Cs2InSb2 (space group Cmcm) / r²SCAN+rVV10 / net magnetic moment: 0.00 μB per atom
H4 Na2 Pd1 (space group #64) / r²SCAN+rVV10 / net magnetic moment: 0.00 μB per atom
NiCuBe2 (space group Fm-3m) / r2SCAN meta-GGA / net magnetic moment: 0.00 μB per atom
Li1 Mo2 N3 (space group #194) / r2SCAN meta-GGA / net magnetic moment: 0.00 μB per atom
O8 Si2 V3 (space group #7) / r²SCAN+U / net magnetic moment: 0.00 μB per atom
Cs2 Li1 O4 V1 (space group #36) / r2SCAN meta-GGA / net magnetic moment: 0.00 μB per atom
Y2InTe4 (space group R-3m) / vdW-DF3-opt2 / net magnetic moment: 0.00 μB per atom
Br1 Cl2 I3 Nb1 Tl1 (space group #1) / vdW-DF-cx / net magnetic moment: 0.00 μB per atom
Dy1 Pb1 Zr1 (space group #129) / r2SCAN meta-GGA (remark: 4f moments left out; the magnetic order is undecided) / net magnetic moment: 0.03 μB per atom
As2 Ga1 Sc1 (space group #33) / r2SCAN meta-GGA / net magnetic moment: 0.00 μB per atom
Al2 As2 Sr1 (space group #194) / r2SCAN meta-GGA / net magnetic moment: 0.00 μB per atom
Ba3 Te5 Ti1 (space group #44) / r²SCAN+rVV10 / net magnetic moment: 0.06 μB per atom
Zr3TiO4S4 (space group R3) / r2SCAN meta-GGA / net magnetic moment: 0.00 μB per atom
Ba1 C1 Ca1 N2 O3 Si1 (space group #9) / PBE0 / net magnetic moment: 0.00 μB per atom
AlGeSe3 (space group R-3) / r²SCAN+rVV10 / net magnetic moment: 0.00 μB per atom
Ni1 Tc3 (space group #139) / r2SCAN meta-GGA / net magnetic moment: 0.00 μB per atom
Cl3 O3 Ta2 (space group #47) / HSE06 hybrid DFT / net magnetic moment: 0.00 μB per atom
CsInSe2 (space group C2/c) / r²SCAN+rVV10 / net magnetic moment: 0.00 μB per atom
Ag2 Mn1 O6 Te1 (space group #163) / r2SCAN meta-GGA / net magnetic moment: 0.00 μB per atom
ScIn2S4 (space group C2/m) / r²SCAN+rVV10 / net magnetic moment: 0.00 μB per atom
Mg2Zn5Al2O14H14Br4Cl2F4 (space group P1) / r²SCAN+rVV10 / net magnetic moment: 0.00 μB per atom
Ga1 Li1 Mo4 O8 (space group #216) / r2SCAN meta-GGA / net magnetic moment: 0.00 μB per atom
Pd1 Pt3 Se4 (space group #84) / r2SCAN meta-GGA / net magnetic moment: 0.00 μB per atom
NaMo3Te3 (space group P63/m) / r2SCAN meta-GGA / net magnetic moment: 0.00 μB per atom